DFT results

[PET-OMat-S (machine-learned potential)] La8P4SSe2 in C2/m: atomic volume = 29.1 Å^3/atom
[HSEsol] Pd2Si2Sr in I4/mmm, (100) surface plane, t_film = 4.3 Å (remark: doubtful): near-Fermi-level density of states (DOS, window half-width ≈ 0.2 eV) = 0.498 states/eV per atom
[HSE06+D3] S3SeSn2 in P-1 (remark: doubtful: differences from other cells or methods may come from unequal k-meshes, smearings or other settings): effective mass of electrons = 0.39 m0
[BLYP] CuLi2NiO4 in P2/m, substitutional silver on the nickel site (Ag_Ni), 1/4 substitution (remark: doubtful: it includes the strain energy of another functional's geometry): substitution energy E_sub = 3.46 eV
[PBEsol] Cu3HfTi in P4/nmm: lowest zone-centre optic mode frequency (negative when imaginary) = 61.85 cm⁻¹
[optB88-vdW] Sn2AsTe in P-3m1, neutral Sn vacancy (next to 6 Te), 36-atom cell, from the pure elements (remark: doubtful: it includes the strain energy of another functional's geometry): defect formation energy = 0.43 eV
[MACE-MPA-0 (machine-learned potential)] HfNbPd in P4/nmm: lowest zone-centre optic mode frequency (negative when imaginary) = 62.20 cm⁻¹
[r²SCAN] Ca4GeMg4Si3 in I4mm: atomic volume = 23.4 Å^3/atom
[PBEsol+DMFT] AsMnOZn in P4/nmm: maximum dynamically screened moment of a d shell in the paramagnetic state = 4.613 μ_B, highest instantaneous on-site magnetic moment of the d electrons = 4.655 μ_B
[HISS] F4KMoNaO2 in P4/nmm, (100) surface plane, t_film = 6.0 Å: electron affinity = 4.20 eV
[SG4] In2Pd3S2 in R-3m: near-Fermi-level density of states (DOS, window half-width ≈ 0.4 eV) = 0.422 states/eV per atom
[optB88-vdW] Mg2Pd9Ta in P4/mmm, neutral nitrogen at an interstitial site (N_i), 24 atoms per supercell, pure elements as reference (remark: doubtful: it includes the strain energy of another functional's geometry): defect formation energy = 1.09 eV
[r²SCAN] Ni5Pt4 in I4/mmm, (100) surface plane, t_film = 11.7 Å: magnetic moment = 0.61 μ_B/atom
[PBEsol] MoCrC2 in P-3m1, neutral Cr vacancy (site 2 of 2), 32-atom cell, from the pure elements: defect formation energy = 4.92 eV
[DD-RSH-CAM] BaMnO4Sr in I4mm: calculated largest energy gap near the Fermi level = 2.880 eV, calculated gap between the highest occupied and lowest unoccupied levels = 2.880 eV, maximum site-projected spin moment = 3.024 μ_B
[HSE06] Li4YLu3Pt4Ge4 in P-43m: formation energy = -0.96 eV/atom
[LDA] Cr2S4Zr in C2/m, (001) surface plane, t_film = 5.4 Å: magnetic moment = 0.48 μ_B/atom
[PBEsol] MoTa7 in Pmmm, neutral antisite tantalum on the molybdenum sublattice (Ta_Mo), supercell of 32 atoms: near-Fermi-level density of states (DOS, window half-width ≈ 0.4 eV) = 1.192 states/eV per atom
[HSE06] Co2RhW3 in P-1: calculated E_gap = 0.00 eV
[HSE06] AsPSbY3 in C2/m: near-Fermi-level density of states (DOS, window half-width ≈ 0.4 eV) = 0.094 states/eV per atom, mixing enthalpy with respect to P-3m1 Y3PSb2 and P-3m1 Y3PAs2 = 23.28 meV per atom
[HSE06] Ta2BP in P63/mmc, neutral Ta vacancy, 32-atom cell, from the pure elements (remark: doubtful: it includes the strain energy of another functional's geometry): defect formation energy = 6.44 eV
[HSE06] CuHf3Zn8 in Cm, neutral vacant zinc site (Va_Zn) (site 2 of 4), 36 atoms per supercell, pure elements as reference (remark: doubtful: it includes the strain energy of another functional's geometry): defect formation energy = 1.72 eV
[PET-OMat-S (machine-learned potential)] CsS2Sc in R3m: lowest zone-centre optic mode frequency (negative when imaginary) = 66.30 cm⁻¹
[PBEsol] Zr2TiMoC4 in C2/m, neutral Zr-on-Ti antisite, 32-atom cell, from the pure elements: defect formation energy = 0.22 eV